Q: What does r2SCAN+rVV10 give for Li<sub>2</sub>LuYTe<sub>4</sub> (P2/m)?
A: The net magnetization is 0.00 μB/atom.

Task: estimate the HSE06 hybrid DFT result for BiMg2GaO6 (R3).
Answer: net magnetization 0.00 μB/atom

Task: estimate the DFT (PBEsol) result for La<sub>2</sub>NiZn<sub>2</sub> (Cmcm).
Answer: net magnetization 0.00 μB/atom

Task: estimate the HSE06 hybrid DFT result for cubic CdO2 (Pa-3).
Answer: net magnetization 0.00 μB/atom

Task: estimate the r2SCAN meta-GGA result for LaMoO4Cl (Pc).
Answer: net magnetization 0.00 μB/atom

Task: estimate the r2SCAN meta-GGA result for TaMnSb (I4/mmm).
Answer: net magnetization 1.30 μB/atom

Q: What does r2SCAN meta-GGA give for Li<sub>23</sub>CuHf<sub>12</sub>O<sub>36</sub> (C2)?
A: The net magnetization is 0.00 μB/atom.

Task: estimate the r2SCAN+rVV10 result for Ba<sub>2</sub>HgSe<sub>2</sub> (P4<sub>2</sub>/mcm).
Answer: net magnetization 0.00 μB/atom

Q: What does r2SCAN meta-GGA give for Sc<sub>2</sub>Zr<sub>2</sub>Mn<sub>3</sub>Ni<sub>3</sub>Ru<sub>2</sub> (P-6m2)?
A: The net magnetization is 0.00 μB/atom.

Q: What does r2SCAN+D4 give for scandium sesquisulfide (R-3m)?
A: The net magnetization is 0.00 μB/atom.

Q: What does r2SCAN meta-GGA give for Ti2TaAl (I4/mmm)?
A: The net magnetization is 0.00 μB/atom.

Q: What does r2SCAN meta-GGA give for ScHf<sub>6</sub>N<sub>8</sub> (Fm-3m)?
A: The net magnetization is 0.00 μB/atom.

Q: What does r2SCANh give for TlAgMgHgS4 (I-4)?
A: The net magnetization is 0.00 μB/atom.

Task: estimate the r2SCAN+D4 result for yttrium hypocarbide electride (R-3m).
Answer: net magnetization 0.10 μB/atom

Task: estimate the r2SCAN meta-GGA result for ScZr<sub>5</sub>N<sub>6</sub> (C2/m).
Answer: net magnetization 0.00 μB/atom

Task: estimate the r2SCAN meta-GGA result for LiB<sub>4</sub> (Cmmm).
Answer: net magnetization 0.00 μB/atom